Calculated properties

| Crystal | Symmetry | Theory | Result |
|---|---|---|---|
| Pb4TeBr6 | Cm | r²SCAN+rVV10 | EFG Vzz (Te) 9.15 ×10²¹ V/m²; electric field gradient asymmetry η at the tellurium nucleus 0.46 |
| GaAgMg | I4mm | r²SCAN | EFG Vzz (Ga) -4.71 ×10²¹ V/m²; electric field gradient asymmetry η at the gallium nucleus 0.00; Ga quadrupolar coupling constant CQ (absolute value) 19.5 MHz; highest NQR transition frequency for Ga 9.75 MHz |
| AlHfPt2 | P63/mmc | r²SCAN | EFG Vzz (Hf) -18.2 ×10²¹ V/m²; electric field gradient asymmetry η at the hafnium nucleus 0.00; Hf quadrupolar coupling constant CQ (absolute value) 1485 MHz; highest NQR transition frequency for Hf 318 MHz; EFG Vzz (Al) 4.15 ×10²¹ V/m²; electric field gradient asymmetry η at the aluminum nucleus 0.00 |
| Hf2CaF11 | Ibam | r²SCAN | EFG Vzz (Ca) 1.77 ×10²¹ V/m²; electric field gradient asymmetry η at the calcium nucleus 0.18; Ca quadrupolar coupling constant CQ (absolute value) 1.74 MHz; highest NQR transition frequency for Ca 0.373 MHz; EFG Vzz (Hf) -18.5 ×10²¹ V/m²; electric field gradient asymmetry η at the hafnium nucleus 0.75 |
| VCoMg14O16 | Pmmm | r²SCAN+U | EFG Vzz (Co) 9.97 ×10²¹ V/m²; electric field gradient asymmetry η at the cobalt nucleus 0.64; Co quadrupolar coupling constant CQ (absolute value) 101 MHz; highest NQR transition frequency for Co 20.8 MHz; EFG Vzz (V) -0.82 ×10²¹ V/m²; electric field gradient asymmetry η at the vanadium nucleus 0.22 |
| Au7Pt5Ba | Imm2 | r²SCAN | EFG Vzz (Ba) 1.98 ×10²¹ V/m²; electric field gradient asymmetry η at the barium nucleus 0.07; Ba quadrupolar coupling constant CQ (absolute value) 11.3 MHz; highest NQR transition frequency for Ba 5.65 MHz |
| ZrSnO3 | R-3 | r²SCAN+rVV10 | EFG Vzz (O) 4.98 ×10²¹ V/m²; electric field gradient asymmetry η at the oxygen nucleus 0.15; O quadrupolar coupling constant CQ (absolute value) 3.08 MHz; highest NQR transition frequency for O 0.920 MHz |
| Sr2MnO6H6 | P21/c | r²SCAN+U | EFG Vzz (Sr) -3.04 ×10²¹ V/m²; electric field gradient asymmetry η at the strontium nucleus 0.73; Sr quadrupolar coupling constant CQ (absolute value) 22.4 MHz; highest NQR transition frequency for Sr 3.57 MHz; EFG Vzz (Mn) 4.96 ×10²¹ V/m²; electric field gradient asymmetry η at the manganese nucleus 0.71 |
| CuAgK2Cl6 | C2/m | r²SCAN+U+rVV10 | EFG Vzz (K) -0.69 ×10²¹ V/m²; electric field gradient asymmetry η at the potassium nucleus 0.63; K quadrupolar coupling constant CQ (absolute value) 1.00 MHz; highest NQR transition frequency for K 0.532 MHz; EFG Vzz (Ag) -2.91 ×10²¹ V/m²; electric field gradient asymmetry η at the silver nucleus 0.84 |
| YZrAu | P21/m | r²SCAN | EFG Vzz (Y) 4.38 ×10²¹ V/m²; electric field gradient asymmetry η at the yttrium nucleus 0.27; EFG Vzz (Zr) 7.49 ×10²¹ V/m²; electric field gradient asymmetry η at the zirconium nucleus 0.20; Zr quadrupolar coupling constant CQ (absolute value) 31.9 MHz; highest NQR transition frequency for Zr 9.48 MHz |
| MgBaP | P4/nmm | r²SCAN+rVV10 | EFG Vzz (Ba) -5.39 ×10²¹ V/m²; electric field gradient asymmetry η at the barium nucleus 0.00; Ba quadrupolar coupling constant CQ (absolute value) 30.8 MHz; highest NQR transition frequency for Ba 15.4 MHz; EFG Vzz (Mg) 0.24 ×10²¹ V/m²; electric field gradient asymmetry η at the magnesium nucleus 0.00 |
| ZnTl3Rb3Cl8 | R-3m | r²SCAN+rVV10 | EFG Vzz (Rb) 4.58 ×10²¹ V/m²; electric field gradient asymmetry η at the rubidium nucleus 0.57; Rb quadrupolar coupling constant CQ (absolute value) 14.8 MHz; highest NQR transition frequency for Rb 7.78 MHz; EFG Vzz (Tl) 8.37 ×10²¹ V/m²; electric field gradient asymmetry η at the thallium nucleus 0.57 |
| arsenopyrite-type FeAsTe | - | r²SCAN | EFG Vzz (Fe) 3.72 ×10²¹ V/m²; electric field gradient asymmetry η at the iron nucleus 0.76; EFG Vzz (As) -20.7 ×10²¹ V/m²; electric field gradient asymmetry η at the arsenic nucleus 0.80; As quadrupolar coupling constant CQ (absolute value) 156 MHz; highest NQR transition frequency for As 85.8 MHz |
| FeSc2Ge2 | Pbam | r²SCAN | EFG Vzz (Ge) 8.58 ×10²¹ V/m²; electric field gradient asymmetry η at the germanium nucleus 0.86; Ge quadrupolar coupling constant CQ (absolute value) 40.6 MHz; highest NQR transition frequency for Ge 6.35 MHz |
| Cu3Mg2Sc3 | Immm | r²SCAN | EFG Vzz (Mg) -0.85 ×10²¹ V/m²; electric field gradient asymmetry η at the magnesium nucleus 0.00; Mg quadrupolar coupling constant CQ (absolute value) 4.09 MHz; highest NQR transition frequency for Mg 1.23 MHz |
| La3YCu2 | Pmc21 | r²SCAN | EFG Vzz (Y) -2.67 ×10²¹ V/m²; electric field gradient asymmetry η at the yttrium nucleus 0.13 |
| CuLaOSe | P4/nmm | r²SCAN | EFG Vzz (Se) -0.55 ×10²¹ V/m²; electric field gradient asymmetry η at the selenium nucleus 0.00 |
| C10H10K2O8S2 | P21/c | r²SCAN+rVV10 | EFG Vzz (K) -1.42 ×10²¹ V/m²; electric field gradient asymmetry η at the potassium nucleus 0.87; K quadrupolar coupling constant CQ (absolute value) 2.06 MHz; highest NQR transition frequency for K 1.15 MHz; EFG Vzz (S) -1.30 ×10²¹ V/m²; electric field gradient asymmetry η at the sulfur nucleus 0.30 |
| In6CuSr | P4/mmm | r²SCAN | EFG Vzz (Sr) 1.92 ×10²¹ V/m²; electric field gradient asymmetry η at the strontium nucleus 0.00; Sr quadrupolar coupling constant CQ (absolute value) 14.1 MHz; highest NQR transition frequency for Sr 2.36 MHz; EFG Vzz (Cu) 0.42 ×10²¹ V/m²; electric field gradient asymmetry η at the copper nucleus 0.00 |
| Ga4MgY | Immm | r²SCAN | EFG Vzz (Ga) 3.74 ×10²¹ V/m²; electric field gradient asymmetry η at the gallium nucleus 0.27; Ga quadrupolar coupling constant CQ (absolute value) 15.5 MHz; highest NQR transition frequency for Ga 7.83 MHz |
| Pt3Cd2O8 | R-3m | r²SCAN | EFG Vzz (Cd) -5.05 ×10²¹ V/m²; electric field gradient asymmetry η at the cadmium nucleus 0.00 |
| C16H24N6O6S2 | P-1 | r²SCAN+rVV10 | EFG Vzz (S) -1.76 ×10²¹ V/m²; electric field gradient asymmetry η at the sulfur nucleus 0.48; S quadrupolar coupling constant CQ (absolute value) 2.96 MHz; highest NQR transition frequency for S 1.54 MHz |
| Cu2IrY8 | C2/m | r²SCAN | EFG Vzz (Cu) -4.24 ×10²¹ V/m²; electric field gradient asymmetry η at the copper nucleus 0.62; Cu quadrupolar coupling constant CQ (absolute value) 22.6 MHz; highest NQR transition frequency for Cu 12.0 MHz |
| Sn2Ni5Sr | Immm | r²SCAN | EFG Vzz (Sr) 5.14 ×10²¹ V/m²; electric field gradient asymmetry η at the strontium nucleus 0.67; Sr quadrupolar coupling constant CQ (absolute value) 37.9 MHz; highest NQR transition frequency for Sr 6.09 MHz; EFG Vzz (Sn) -11.0 ×10²¹ V/m²; electric field gradient asymmetry η at the tin nucleus 0.67 |